| compound | space group | system | theory | remark | result |
|---|---|---|---|---|---|
| NH$_{2}$⁻ loss from BH(NH$_{2}$)⁻ to form BH in the gas phase | - | - | ωB97M-V//ωB97X-D3(BJ) | not checked against measurements; more diffuse functions might bind the anion more; the ion is at best metastable | dissociation energy at 0 K 4.23 eV |
| HfCp2Cl2 adsorbed on Mo(110), with half a layer of O in threefold hollows (2×1) | - | adsorbed without dissociation, 0.89/nm² | r2SCAN+rVV10 | - | adsorbate net charge from Bader analysis 0.13 e; adsorbate-induced work function change -1.65 eV |
| amorphous In-Zn oxide (In:Zn = 5:1) | - | O atom (bonded to 2 In and 2 Zn at 1.98 to 2.18 Å), defect-free, quenched sample 1 | r²SCAN | such values missed their lab check; a learned potential made the glass; the sign means little, as η is near 1 | electric quadrupole coupling constant C_Q of the O-17 nucleus 2.09 MHz; EFG asymmetry parameter η 1 |
| the reaction CH2CHCH2* + O* → CH2CCH2* + OH* on Ir(111) | - | - | r2SCAN+rVV10//rev-vdW-DF2 | not checked against measurements | reaction energy for separately adsorbed reactants and products 0.18 eV |
| Si in place of one Mo atom 3.1 Å below the Si-terminated tetragonal MoSi2(112) surface | - | - | rev-vdW-DF2 | - | signed vertical distance of Si above the clean slab's top atoms -3.51 Å; distance of Si from the ideal lattice position 0.45 Å; distance of the silicon atom from the nearest neighboring silicon atom 2.37 Å; d$_{min}$(Si–Mo) 2.82 Å; net Bader charge of Si -0.20 e; maximum displacement of the host atoms 0.67 Å |
| CoSi | No. 198 | Ir substituting for Co (Ir$_{Co}$) | LAK + defect scattering theory | not checked against measurements; only the initial slope, as a whole at.% may add far less; may not be converged with the cell's size; spin-orbit coupling would change it | dρ_0/dc (c → 0) 64.8 μΩ cm per at.% |
| bare CoSi2(111), ending in a Si-Co-Si trilayer | - | O atom (in OS; bonded to S, and to Si of the surface) of reacted SOCl2 (split into OS (on Co and Si) and 2 × Cl (on Co and Si)), coverage 0.91 per nm² | r2SCAN on r2SCAN+rVV10 geometries | other products may be lower | initial-state Bader charge of O (no core hole) -1.27 e; Bader atomic charge q(O) in the core-hole final state, hole charge counted -0.82 e; extra electrons in the adsorbate's Bader volumes with the core hole relative to the ground state (overestimate of charge transfer) 0.73 |
| Hg–Tl pair (neutral atoms, isolated) | - | most stable electronic state found, E = 0 for the dissociated atoms | scalar-relativistic PBE0 | not checked against measurements; lacks spin-orbit coupling, which matters here | pair potential V(r) at r = 1.2 Å 173.0 eV; pair potential V(r) at r = 1.3 Å 114.6 eV; pair potential V(r) at r = 1.4 Å 75.70 eV; pair potential V(r) at r = 1.5 Å 50.29 eV; pair potential V(r) at r = 1.6 Å 33.06 eV; pair potential V(r) at r = 1.8 Å 14.17 eV |
| anion dissociation (MoF(NH$_{2}$)⁻ → Mo(NH$_{2}$)⁻ + F, gas phase) | - | - | ωB97M-V//ωB97X-D3(BJ) | not checked against measurements; a ground state's spin is unsure | dissociation energy at 0 K 5.80 eV |
| β-Si$_{3}$N$_{4}$(0001) terminated with 6.0 NH$_{2}$ and 6.0 NH groups per nm² | - | reaction N-Si(SiCl3)Cl2* + NH3 → N-Si(SiCl3)Cl(NH2)* + HCl (co-reactant's ligand exchange; following N-H* + Si2Cl6 → N-Si(SiCl3)Cl2* + HCl; the grafted Si is bonded to one NH of the surface; SiCl3 = trichlorosilyl), A = 1.50 nm² per surface cell | transition-state theory on rev-vdW-DF2//r2SCAN+rVV10 | r2SCAN+rVV10 missed its lab check on barriers; the products lie above the transition state; the saddle may be that of another motion | log10 of the gas-surface reaction rate in s⁻¹ per free site at a reactant gas pressure of 1 Torr and 100 °C -0.4; log10 of the gas-surface reaction rate in s⁻¹ per free site at a reactant gas pressure of 1 Torr and 200 °C 0.2; log10 of the gas-surface reaction rate in s⁻¹ per free site at a reactant gas pressure of 1 Torr and 300 °C 0.7; log10 of the gas-surface reaction rate in s⁻¹ per free site at a reactant gas pressure of 1 Torr and 400 °C 1.0; base-10 logarithm of the rate constant (s⁻¹) at 100 °C, with the adsorbed state as the initial state 5.9; base-10 logarithm of the rate constant (s⁻¹) at 200 °C, with the adsorbed state as the initial state 7.7 |
| CH$_{3}$C on Co(0001) | - | - | rev-vdW-DF2 | - | q$_{ads}$ (Bader) -0.40 e; ΔΦ upon adsorption (1 adsorbate per 0.85 nm²) -0.46 eV; highest harmonic vibrational frequency of the adsorbate 2978 cm^-1 |
| amorphous Ta2O5 with 4.7 OH per nm² | - | reaction O-H* + MoF6 → O-MoF5* + HF, 1.27 nm² cell, gas at 10 Pa | transition-state theory on ωB97M-V//r2SCAN+rVV10 | r2SCAN+rVV10 missed its lab check on sticking probabilities; a lower path may exist; a proton moves first, over the path's highest saddle; one patch of a glass that a learned potential made; other bonds change too; the slab has a lower form | common logarithm of the rate coefficient for the reverse process (per second) at 250 °C 7.5; log10 of the probability of reaction per gas-surface collision at 250 °C 0.0 |
| cubic BAs | - | interstitial N atom (N$_{i}$), q = +1, without phonon-carrier scattering | HSE06 (partly with r2SCAN force constants) + T-matrix and Boltzmann transport | the same calculation in r2SCAN missed its lab check on dopants that give free carriers; from a small supercell, whose images affect the defect strongly; rough, as an atom is too loosely held to be harmonic | κ$_{L}$ at 300 K with 1 × 10¹⁷ defects/cm³ 1590 W/m-K; lattice thermal conductivity (LTC) with 1 × 10^18 defects/cm^3 at T = 300 K 1320 W/m-K; lattice thermal conductivity κ$_{l}$ (300 K, 1e19 defects/cm³) 566 W/m-K; lattice thermal conductivity at 300 K for a defect concentration of 1 × 10²⁰ cm⁻³ 146 W/m-K; κ$_{L}$ at 300 K with 1 × 10²¹ defects/cm³ 47.7 W/m-K |
| 4H-SiC | No. 186 | B–B complex (B$_{Si}$–B$_{C}$), minimum-energy configuration at every charge state | HSE | not checked against measurements | relaxation volume for q = -1, E$_{F}$ at the VBM -1.2 Å³; relaxation volume for q = -1, E$_{F}$ at the CBM -1.6 Å³; ∂E^f/∂ε$_{biax}$, (001) plane, tensile ε > 0, q = -1, E$_{F}$ = VBM 77 meV/%; lowest slope of formation energy vs. tensile strain among defect orientations, uniaxial stress along [100], charge -1, Fermi level at the valence band maximum 15 meV/%; max ∂E$_{form}$/∂ε for [100] uniaxial stress, tension positive, maximum taken over orientations, charge state q = -1, ε$_{F}$ = VBM 38 meV/% |
| Nb$_{2}$B$_{3}$ | No. 63 | - | r2SCAN+SOC + Boltzmann transport | the same calculation in r2SCAN missed its lab check | ρ$_{a}$(373 K), phonon-limited 16.5 μΩ cm; ρ$_{b}$(373 K), phonon-limited 22.9 μΩ cm; ρ$_{c}$(373 K), phonon-limited 12.3 μΩ cm; direction-averaged phonon-limited resistivity at 373 K 16.2 μΩ cm |
| tetragonal (P42/nmc) HfO2 with Ca on 6.25% of the cation sites and compensating vacancies on 3.12% of the O sites | - | clamped to the polar phase's (001) plane at 0% biaxial strain, in its own lowest orientation, one quasi-random Hf30Ca2O62 cell | r2SCAN+rVV10 | the tetragonal cell is distorted, and is tetragonal only on average | ⟨Z*⟩ of Ca 2.53 e; ⟨Z*⟩ of Hf 5.17 e; ⟨Z*⟩ of O -2.58 e |
| hydroxylated MgO(111), with 13.1 bridging OH per nm² | - | etch step *Mg + *OH + HCl(g) → *Mg-Cl + H2O(g) (HCl turning OH into H2O), simulation cell of 0.91 nm² | r2SCAN+rVV10 | - | Δμ per cell along the outward normal (final minus initial surface, any gaseous product removed) -0.47 e Å |
| amorphous InGaZnO4 | - | In atom (bonded to 6 O; 3.02 Å from the defect) at interstitial H (charge -1; as a hydroxyl; nearest metals Zn at 2.4 Å, Zn at 2.5 Å, Zn at 2.6 Å, In at 2.6 Å and Ga at 2.8 Å) | LAK on r2SCAN geometries | such values missed their lab check, which had only other elements; a learned potential made the glass; it may ionize in a larger cell; metals trap two of the electrons, and in HSE06 such forms are almost never as stable as charge +1 | ¹¹⁵In quadrupolar coupling constant C_Q -203 MHz |
| the intermediate in the aqueous cleavage of the Si-N bond of Si(CH3)(OH)2-NHSiH3 (a cluster model of SiCN) by H3PO4 | - | 3 further explicit waters, etchant at 1 mol/L, associative path; at this point: adduct | B3LYP-D4/C-PCM | - | interatomic distance r(Si-N) for the bond to the departing group 2.098 Å |
| surface reaction CH$_{3}$N(CH$_{3}$)CH$_{2}$CN(CH$_{3}$)CH$_{3}$_ads → CH$_{3}$N(CH$_{3}$)CCH$_{2}$_ads + N(CH$_{3}$)$_{2}$_ads at the Al/Ni-terminated (110) surface of NiAl | - | - | harmonic transition-state theory on optB88-vdW//rev-vdW-DF2 | the same calculation in rev-vdW-DF2 missed its lab check on barriers | 200 °C forward rate constant, log10(k/s⁻¹) 9.2; 300 °C forward rate constant, log10(k/s⁻¹) 10.1; 400 °C forward rate constant, log10(k/s⁻¹) 10.8; log10(k$_{rev}$/s⁻¹) at 300 °C, per site at unit coverages 7.5 |
| zinc-blende SiGe | - | F–vacancy complex (F$_{i}$–Va$_{Ge}$), an ordered alloy, charge -1, spin 1, about Cs symmetry, nucleus: Ge with 3 Si at 2.39 to 2.42 Å, with the most spin, mean of 3 alike | HSE | the isotropic part lacks core polarization | isotropic ⁷³Ge hyperfine constant -117 MHz; ⁷³Ge axial hyperfine parameter b (defined by A∥ = a + 2b) -7.33 MHz |
| non-crystalline In–Ga–Zn oxide with [In]:[Ga]:[Zn] = 3:1:1 | - | O atom (bonded to 2 In and 2 Zn; 2.68 Å from the defect) at an O vacancy holding two H (charge +2; as one H on metal and a hydroxyl; the missing O was bonded to 1 In and 3 Zn; nearest metals In at 2.0 Å, Zn at 2.1 Å, Zn at 2.3 Å, Zn at 2.8 Å and Zn at 3.1 Å) | r²SCAN | such values missed their lab check; a learned potential made the glass | electric quadrupole coupling constant C_Q of the O-17 nucleus 5.09 MHz; EFG asymmetry parameter η 0.15 |
| Nb(N(CH$_{3}$)$_{2}$)3 on Si-terminated NbSi$_{2}$(10$\bar{1}$2) | - | - | RPBE//rev-vdW-DF2 | the same calculation in rev-vdW-DF2 missed its lab check | formation energy w.r.t. Nb(s) + CH$_{4}$(g) + NH$_{3}$(g) + H$_{2}$(g) 5.47 eV |
| the reaction CO* → C* + O* on Al/Sc-terminated Al3Sc(111) | - | - | optB88-vdW//rev-vdW-DF2 | not checked against measurements; an adsorbed atom has sunk below the surface | reaction energy for separately adsorbed reactants and products -2.59 eV |